DFT results

[MS1] cubic Ti6MoSn [Pm-3, #200]: E_f = -0.12 eV/atom
[LDA] tetragonal K2LiScBr6 [I4/m, #87] (remark: doubtful: it includes the strain energy of another functional's geometry): E_f = -1.99 eV/atom
[SCAN] trigonal WMoSi2C4 [P3m1, #156] (remark: doubtful: it includes the strain energy of another functional's geometry): E_f = 0.19 eV/atom
[BEEF-vdW] Y3AlHf2N4 [Cm]: E_f = -1.19 eV/atom
[PET-MAD-S 1.6 (machine-learned potential)] orthorhombic Y2Zr2PbSb [Imma, #74]: E_f = -0.77 eV/atom
[HSE] orthorhombic SiGe3 [Imm2, #44]: E_f = 0.03 eV/atom
[HSE] trigonal Co2Al2Ge [P-3m1, #164]: E_f = -0.20 eV/atom
[GGA-PBEsol] NaYSeTe [R3m]: E_f = -1.51 eV/atom
[HSE] tetragonal RhNi2Co3 [P4/mmm, #123] (remark: doubtful: it relaxed to a cell whose proportions differ from the given one's by over 8%): E_f = -0.18 eV/atom
[r²SCAN] trigonal PbAu2ZnGa [P3m1, #156] (remark: doubtful: it relaxed to a cell whose proportions differ from the given one's by over 8%): E_f = -0.10 eV/atom
[LDA] orthorhombic Na2GeBrCl3 [Amm2, #38]: E_f = -1.73 eV/atom
[r²SCAN] rhombohedral PbCd5S6 [R3, #146]: E_f = -0.75 eV/atom
[r²SCAN+rVV10] tetragonal NiAlGe [P4/nmm, #129] (remark: doubtful: it includes the strain energy of another functional's geometry): E_f = -0.36 eV/atom
[PBEsol+D3(BJ)] orthorhombic KAuO2 [Cmcm, #63] (remark: doubtful: it relaxed to a cell whose proportions differ from the given one's by over 8%): E_f = -0.82 eV/atom
[GGA-PBEsol] triclinic Mg4Sn3GeN8 [P1, #1] (remark: doubtful: two programs disagree under PBEsol): E_f = -0.49 eV/atom
[PET-OMat-S (machine-learned potential)] orthorhombic DyNi4Sn [Cmmm, #65]: E_f = -0.39 eV/atom
[LDA] orthorhombic Sc3InYN5 [Imm2, #44] (remark: doubtful: it includes the strain energy of another functional's geometry): E_f = -1.76 eV/atom
[PET-OMat-S (machine-learned potential)] SrMgZnGa2 [I-4m2]: E_f = -0.34 eV/atom
[rVV10] trigonal ZrPtSSe3 [P3m1, #156]: E_f = -0.93 eV/atom
[r²SCAN+SOC] monoclinic Ba3Hf3Sb5P [Cm, #8] (remark: doubtful: it includes the strain energy of another functional's geometry): E_f = -0.98 eV/atom
[PET-MAD-S 1.6 (machine-learned potential)] rhombohedral Na4BaBi2 [R-3m, #166]: E_f = -0.71 eV/atom
[AM05] cubic MoPdNi4 [F-43m, #216] (remark: doubtful: it includes the strain energy of another functional's geometry): E_f = -0.08 eV/atom
[LDA] InAl2As2Bi [Pm]: E_f = -0.21 eV/atom
[optB86b-vdW] monoclinic BaAu2Sb2 [P2_1/m, #11] (remark: doubtful: it includes the strain energy of another functional's geometry): E_f = -0.62 eV/atom
[mBEEF] tetragonal In3Al2P5 [I-4m2, #119] (remark: doubtful: it includes the strain energy of another functional's geometry): E_f = -0.47 eV/atom
[HSE] cubic RbKBr2 [Fm-3m, #225]: E_f = -1.87 eV/atom
[optB86b-vdW] rhombohedral Pb4SSe2Te [R3m, #160] (remark: doubtful: it includes the strain energy of another functional's geometry): E_f = -0.56 eV/atom
[PET-OMat-S (machine-learned potential)] tetragonal MoRu4Al3 [P4/mmm, #123]: E_f = -0.55 eV/atom
[N12] cubic CoGeSi [F-43m, #216]: E_f = -0.43 eV/atom
[GGA-PBEsol] monoclinic SnZnS2 [C2, #5]: E_f = -0.52 eV/atom
[GGA-PBEsol] monoclinic Ca3Cd2P4 [C2/m, #12]: E_f = -0.80 eV/atom
[GGA-PBEsol] triclinic InBi3Sb4O12 [P1, #1]: E_f = -1.30 eV/atom